NH$_{2}$/OH/NH-terminated amorphous Si$_{2}$N$_{2}$O (1.7, 3.4 and 3.4 groups/nm², respectively), reaction O-H* + MoOCl4 → O-MoCl4(OH)*, surface cell area 1.18 nm², p = 10 Pa by transition-state theory on r2SCAN+rVV10 (remark: this method missed its lab check on sticking probabilities; a lower path may exist; its edge-sharing tetrahedra may be unusually reactive; one patch of a glass that a learned potential made; the slab has a lower form; with estimated vibrations) -> log₁₀ of the Arrhenius prefactor for the surface reaction starting from the adsorbed state, in s⁻¹, at 250 °C 12.1, common logarithm of the forward reaction rate coefficient (per second, from the adsorbed state) at 250 °C 2.4
amorphous WO3 with 4.1 OH per nm² (a model of tungsten's native oxide), carrying the product of O-H* + Ru(dmbd)(CO)3 → O-Ru(CO)3(dmbd·H)*, reaction Ru(CO)3(dmbd·H)* + H2 → RuH(CO)3(dmbd·H)* + H* (with that H on an atom that held the fragment), surface cell area 1.46 nm², p = 10 Pa by transition-state theory on r2SCAN+rVV10 (remark: not checked against measurements; an unconfirmed saddle; one patch of a glass that a learned potential made; with estimated vibrations) -> log₁₀ of the Arrhenius prefactor for the surface reaction starting from the adsorbed state, in s⁻¹, at 250 °C 12.1, common logarithm of the forward reaction rate coefficient (per second, from the adsorbed state) at 250 °C 0.0
bare W(110), reaction [C4H9S]* + MoOF4 → F* + [C4H9S]MoOF3* at a full inhibitor layer of butanethiol (bound by BuSH → C4H9S* + ½ H2; 6.1 per nm²), 1.48 nm² cell, gas at 10 Pa by transition-state theory on r2SCAN+rVV10 (remark: not checked against measurements; from a constrained structure, not a true saddle; the adsorbed precursor is ionized, so this holds only at about one per cell; the top may be a constrained point on the way into the layer; with estimated vibrations) -> log₁₀ of the Arrhenius prefactor for the surface reaction starting from the adsorbed state, in s⁻¹, at 400 °C 11.0, common logarithm of the forward reaction rate coefficient (per second, from the adsorbed state) at 400 °C -3.1
pristine TiN(100), reaction [C2H6N]* + Ru(cymene)(chd) → [C2H6N]Ru(cymene)* + chd (Ru(cymene)(chd) = (1,3-cyclohexadiene)(p-cymene)ruthenium) at a full inhibitor layer of bis(dimethylamino)dimethylsilane (bound by SiMe2(NMe2)2 → SiC4H12N* + C2H6N*; 1.1 per nm²), surface cell area 1.78 nm², p = 10 Pa by transition-state theory on r2SCAN+rVV10 (remark: not checked against measurements; from a constrained structure, not a true saddle; with estimated vibrations) -> log₁₀ of the Arrhenius prefactor for the surface reaction starting from the adsorbed state, in s⁻¹, at 250 °C 12.6, common logarithm of the forward reaction rate coefficient (per second, from the adsorbed state) at 250 °C -14.7
bare (111) face of copper, reaction Ru(EtCp)2 → Ru(EtCp)* + EtCp* (Ru(EtCp)2 = bis(ethylcyclopentadienyl)ruthenium) at a full inhibitor layer of 1,2-ethanedithiol (bound by ethanedithiol → C2H5S2* + ½ H2; 6.1 per nm²), less one molecule per cell,, surface cell area 1.48 nm², p = 10 Pa by transition-state theory on r2SCAN+rVV10 (remark: not checked against measurements; a surface atom is drawn up, over an unknown barrier; from a constrained structure, not a true saddle; the reference layer relaxed to a lower form; with estimated vibrations) -> log₁₀ of the Arrhenius prefactor for the surface reaction starting from the adsorbed state, in s⁻¹, at 250 °C 13.9, common logarithm of the forward reaction rate coefficient (per second, from the adsorbed state) at 250 °C -20.1
disordered RuO2 layer on Ru(0001), with 3.8 OH per nm² (a model of ruthenium's native oxide), reaction O-H* + Ru(tmm)(CO)3 → O-Ru(CO)3(tmm·H)* (Ru(tmm)(CO)3 = tricarbonyl(trimethylenemethane)ruthenium) at a full inhibitor layer of acetylacetone (enol) (bound by Hacac + OH* → C5H7O2* + H2O; 2.5 per nm²), less one molecule per cell,, 1.57 nm² cell, gas at 10 Pa by transition-state theory on r2SCAN+rVV10 (remark: not checked against measurements; from a constrained structure, not a true saddle; one patch of a glass that a learned potential made; the true top may be higher; with estimated vibrations) -> log₁₀ of the Arrhenius prefactor for the surface reaction starting from the adsorbed state, in s⁻¹, at 250 °C 12.4, common logarithm of the forward reaction rate coefficient (per second, from the adsorbed state) at 250 °C 1.4, log10 of the backward rate constant (s⁻¹) at 250 °C 3.6, log10 of the forward rate per site in s⁻¹ at 250 °C, ignoring the reverse reaction -4.5
OH-terminated a-MoO$_{3}$ (4.1 OH/nm²) as a model for molybdenum native oxide, reaction O-[C4H12NSi]* + HfCl4 → O-HfCl3* + [C4H12NSi]Cl at a full inhibitor layer of bis(dimethylamino)dimethylsilane (bound by SiMe2(NMe2)2 + H* → SiC4H12N* + C2H7N; 2.0 per nm²), less one molecule per cell,, surface cell area 1.46 nm², p = 10 Pa by transition-state theory on r2SCAN+rVV10 (remark: not checked against measurements; a surface atom is drawn up, over an unknown barrier; from a constrained structure, not a true saddle; one patch of a glass that a learned potential made; the reference layer relaxed to a lower form; with estimated vibrations) -> log₁₀ of the Arrhenius prefactor for the surface reaction starting from the adsorbed state, in s⁻¹, at 250 °C 13.1, common logarithm of the forward reaction rate coefficient (per second, from the adsorbed state) at 250 °C -4.5
pristine NiAl(110), reaction [C6H6N]* + Ru(EtCp)2 → EtCp* + [C6H6N]Ru(EtCp) (Ru(EtCp)2 = bis(ethylcyclopentadienyl)ruthenium) at a full inhibitor layer of aniline (bound by aniline → C6H6N* + ½ H2; 4.3 per nm²), surface cell area 0.92 nm², p = 10 Pa by transition-state theory on r2SCAN+rVV10 (remark: not checked against measurements; a structure isn't fully relaxed; a surface atom is drawn up, over an unknown barrier; from a constrained structure, not a true saddle; with estimated vibrations) -> log₁₀ of the Arrhenius prefactor for the surface reaction starting from the adsorbed state, in s⁻¹, at 250 °C 14.0, common logarithm of the forward reaction rate coefficient (per second, from the adsorbed state) at 250 °C -39.1
bare NiSi(010), in the setting Pnma, whose b is the shortest axis, reaction Ru(EtCp)2 → Ru(EtCp)* + EtCp* (Ru(EtCp)2 = bis(ethylcyclopentadienyl)ruthenium) at a full inhibitor layer of butanethiol (bound by BuSH → C4H9S* + H*; 4.4 per nm²), less one molecule per cell,, 1.13 nm² cell, gas at 10 Pa by transition-state theory on r2SCAN+rVV10 (remark: not checked against measurements; from a constrained structure, not a true saddle; the reference layer relaxed to a lower form; the slab has a lower form; with estimated vibrations) -> log₁₀ of the Arrhenius prefactor for the surface reaction starting from the adsorbed state, in s⁻¹, at 250 °C 13.0, common logarithm of the forward reaction rate coefficient (per second, from the adsorbed state) at 250 °C -27.3
methylated amorphous SiO2 (a model of SiOCH), with 2.8 Si-CH3 and 1.4 OH per nm², reaction O-H* + Ir(MeCp)(chd) → O-Ir(MeCp)(chd·H)* (Ir(MeCp)(chd) = (1,3-cyclohexadiene)(methylcyclopentadienyl)iridium) at a full inhibitor layer of (dimethylamino)trimethylsilane (bound by SiMe3(NMe2) + H* → SiC3H9* + C2H7N; 0.7 per nm²), 1.45 nm² cell, gas at 10 Pa by transition-state theory on r2SCAN+rVV10 (remark: not checked against measurements; one patch of a glass that a learned potential made; the slab may have a lower form; with estimated vibrations) -> log₁₀ of the Arrhenius prefactor for the surface reaction starting from the adsorbed state, in s⁻¹, at 250 °C 11.9, common logarithm of the forward reaction rate coefficient (per second, from the adsorbed state) at 250 °C -6.9
aminated monoclinic HfO2(001), with 3.8 bridging NH2 and 3.8 bridging OH per nm², reaction HfCl4 → HfCl3* + Cl*, 1.06 nm² cell, gas at 10 Pa by transition-state theory on r2SCAN+rVV10 (remark: this method missed its lab check on sticking probabilities; a lower path may exist; the slab has a lower form; with estimated vibrations) -> log₁₀ of the Arrhenius prefactor for the surface reaction starting from the adsorbed state, in s⁻¹, at 250 °C 12.7, common logarithm of the forward reaction rate coefficient (per second, from the adsorbed state) at 250 °C -3.5
bare (110) face of molybdenum, reaction Mo(CO)6 → Mo(CO)5* + CO* at a full inhibitor layer of acetic acid (bound by AcOH → C2H3O* + O* + ½ H2; 3.9 per nm²), surface cell area 1.54 nm², p = 10 Pa by transition-state theory on r2SCAN+rVV10 (remark: not checked against measurements; from a constrained structure, not a true saddle; other bonds change too; with estimated vibrations) -> log₁₀ of the Arrhenius prefactor for the surface reaction starting from the adsorbed state, in s⁻¹, at 250 °C 9.0, common logarithm of the forward reaction rate coefficient (per second, from the adsorbed state) at 250 °C 0.0
distorted cubic TaN(100), bare, reaction Hf(NMe2)4 → C8H23HfN4* + H* (by C-H scission, on the surface's metal atoms; Hf(NMe2)4 = tetrakis(dimethylamido)hafnium) at a full inhibitor layer of bis(dimethylamino)dimethylsilane (bound by SiMe2(NMe2)2 → SiC4H12N* + C2H6N*; 1.3 per nm²), surface cell area 1.54 nm², p = 10 Pa by transition-state theory on r2SCAN+rVV10 (remark: not checked against measurements; its electronic state is in doubt; the ideal slab's distortion is peculiar to this cell; with estimated vibrations) -> log₁₀ of the Arrhenius prefactor for the surface reaction starting from the adsorbed state, in s⁻¹, at 250 °C 6.6
hydroxylated monoclinic ZrO2(-111), with 4.5 bridging OH per nm², carrying the product of O-H* + MoO2Br2 → O-MoO2Br* + HBr, reaction MoO2Br* + H2 → (MoO2Br·H2)* (with its H-H bond parted), 1.33 nm² cell, gas at 10 Pa by transition-state theory on r2SCAN+rVV10 (remark: not checked against measurements; with estimated vibrations) -> log₁₀ of the Arrhenius prefactor for the surface reaction starting from the adsorbed state, in s⁻¹, at 250 °C 11.2, common logarithm of the forward reaction rate coefficient (per second, from the adsorbed state) at 250 °C -5.0
Si(100)-2×1 fully covered by H–Si–Si–NH$_{2}$ dimers with the same orientation along the row, reaction Ru(tmm)(CO)3 → Ru(tmm)(CO)2* + CO (Ru(tmm)(CO)3 = tricarbonyl(trimethylenemethane)ruthenium) at a full inhibitor layer of butanethiol (bound by BuSH + NH2* → C4H9S* + NH3; 3.4 per nm²), less one molecule per cell,, surface cell area 1.18 nm², p = 10 Pa by transition-state theory on r2SCAN+rVV10 (remark: not checked against measurements; an unconfirmed saddle; with estimated vibrations) -> log₁₀ of the Arrhenius prefactor for the surface reaction starting from the adsorbed state, in s⁻¹, at 250 °C 13.7, common logarithm of the forward reaction rate coefficient (per second, from the adsorbed state) at 250 °C -4.8
bare (0001) face of ruthenium, reaction Ru(tmm)(CO)3 → Ru(tmm)(CO)2* + CO* (Ru(tmm)(CO)3 = tricarbonyl(trimethylenemethane)ruthenium) at a full inhibitor layer of octylphosphonic acid (bound by OctPO3H2 → PC8H18O3* + ½ H2; 5.7 per nm²), surface cell area 1.57 nm², p = 10 Pa by transition-state theory on r2SCAN+rVV10 (remark: not checked against measurements; a surface atom is drawn up, over an unknown barrier; an inhibitor lifts off the surface, over an unknown barrier; from a constrained structure, not a true saddle; includes a rearrangement of the surface; other bonds change too; the top may be a constrained point on the way into the layer; with estimated vibrations) -> log₁₀ of the Arrhenius prefactor for the surface reaction starting from the adsorbed state, in s⁻¹, at 250 °C 12.5, common logarithm of the forward reaction rate coefficient (per second, from the adsorbed state) at 250 °C -64.3